ZrAu2 [I4/mmm], (110) surface, 7.5 Å film by LDA → density of states within about 0.2 eV of the Fermi level 0.652 states/eV per atom
MnB [Cmcm], (100) surface, 7.3 Å film by PBEsol → surface energy 3.94 J/m2
rhombohedral Cu4GaTe5 [R3m] by HSE06 (remark: doubtful: it includes the strain energy of another functional's geometry) → energy of formation -0.15 eV/atom
half-Heusler ZrNiGe [F-43m] by r²SCAN → lattice constant a 5.857 Å
CoPd3Ni3 [Imm2] by PBEsol → lattice constant a 2.629 Å, lattice constant b 3.546 Å, lattice constant c 18.55 Å, density 10.65 g/cm³, mean distance to the nearest neighbour 2.487 Å, shortest distance between two atoms 2.357 Å
cubic ordered Ta0.25Nb0.75Fe3 [Im-3m] by PBEsol → volume 11.9 Å³/atom
monoclinic PdAgO2 [C2/m], (100) facet, 5.7 Å film by r²SCAN → mean distance to the nearest neighbour 2.112 Å, distance between the film's outermost nuclei 4.302 Å, shortest distance between two atoms 2.012 Å
Zr2InN MAX phase, Si dopant on an In site (SiIn), 1 in 8 by PET-OMat-S (machine-learned potential) → substitution energy 0.13 eV